Calculated properties

DFT-HSE06 run on FeTe in Fm-3m (remark: not the ground state) finished: calculated band gap E_g = 0.00 eV
DFT-PBEsol run on hexagonal TaB2, strained +1.12% in shear between [11-20] and [1-100] finished: calculated band gap E_g = 0.00 eV; vs experiment: unstrained TaB2 (P6/mmm): band gap = 0 eV (metallic, no gap)